Simulation summary

At the DFT (r2SCAN) level, Ga₂SnY₅ (space group I4/mcm) shows an average QTAIM atomic volume of Y of 19.8 Å³, an average QTAIM atomic volume of Ga of 33.3 Å³ and an average QTAIM atomic volume of Sn of 45.9 Å³.
At the r2SCAN+U level, Al₁₉CrO₃₀ (space group P1) shows a ∂Eg/∂p of 12.1 meV/GPa, a computed dE_g/d ln V of -3.10 eV, a d ln μ/d ln V of the magnetic moment μ of 0.12 and a bulk modulus of 255 GPa.
According to r2SCAN+SOC, Cs₂O₂Se₂U (space group C2/m) has a valence-band spin splitting of 0.00 meV, a valence-band spin-splitting constant of 0.00 eV Å, a magnitude of the conduction-band spin splitting of 0.00 meV and a spin-splitting coefficient α for conduction electrons of 0.00 eV Å.
At the DFT (r2SCAN) level, GaO₂₄P₆Sb₃ (space group R3) shows an atomic volume of 13 Å³/atom.
At the r2SCAN+U level, BaPuV2O8 (space group C2/m) shows a nearest-neighbour V–O distance of 1.65 Å, a nearest-neighbour Pu–O distance of 2.20 Å and a nearest-neighbour Ba–O distance of 2.74 Å.
At the r2SCAN+rVV10 level, CrTe₅ (space group P2/m) shows an average Cr Bader charge of 0.97 e and an average Te Bader charge of -0.19 e.
According to DFT (r2SCAN), CeBiPuO2 (space group I4mm) has an electron occupation of the 5d subshell per cerium atom of 1.5, a centre of gravity of the occupied Ce 5d states with respect to the Fermi energy of -4.35 eV, an electron occupation of the 4f subshell per cerium atom of 1.1, a centre of gravity of the occupied Ce 4f states with respect to the Fermi energy of -0.74 eV, an electron occupation of the 6s subshell per bismuth atom of 1.6 and a centre of gravity of the occupied Bi 6s states with respect to the Fermi energy of -10.55 eV.
According to DFT (r2SCAN), Rh₄YZn₃ (space group P4/mmm) (remark: metallic, and in good metals electrons carry most of the heat) has a Pugh ratio (K/G) of 2.43, a compressional wave velocity of 5.07 km/s, a shear sound velocity of 2.61 km/s, a mean acoustic wave velocity of 2.93 km/s, a T_Debye of 354 K and a κph,min of 0.95 W/(m K).
According to DFT (r2SCAN), IrPdPt2 (space group P4/mmm) has a magnetization M of 0.2 Bohr magnetons per atom.
At the DFT (r2SCAN) level, GePd₉Ti₂ (space group P4/mmm) shows an unscreened free-carrier plasma energy ħω_p of 1.93 eV, a smallest eigenvalue of the unscreened plasma frequency tensor of 1.47 eV, an energy of the lowest plasmon mode of 20.82 eV, a solar absorptivity of the opaque material of 37 %, a visible transmittance T_vis at a film thickness of 10 nm of 11 % and a width of the hyperbolic region of 0.00 eV.
According to r2SCAN+U, B₂Ba₂CoO₆ (space group C2/m) has a nearest-neighbour B–O distance of 1.38 Å, a nearest-neighbour Co–O distance of 2.10 Å and a nearest-neighbour Ba–O distance of 2.73 Å.
According to r2SCAN+U, gadolinite (Be₂FeO₁₀Si₂Y₂) has a nearest-neighbour Be–O distance of 1.59 Å, a nearest-neighbour Si–O distance of 1.61 Å, a nearest-neighbour Fe–O distance of 2.02 Å and a nearest-neighbour Y–O distance of 2.31 Å.
According to DFT (r2SCAN), Ag₃Bi₂Pd₄ (space group P3̄m1) has an atomic volume of 18 Å³/atom.
According to r2SCAN+rVV10, Br₈PaSn₂ (space group C2/m) has an atomic volume of 35 Å³/atom.
According to r2SCAN+rVV10, RbTl2F3 (space group Pmc21) has a hole density-of-states effective mass of 3.2 m₀, a Nv at 300 K of 1.4e+20 cm⁻³ and a splitting of the top two valence bands of 0.28 eV.
At the r2SCAN+U level, AgAs₃Cu₄O₁₂ (space group C2/c) shows a ΔEf of -1.1 eV per atom.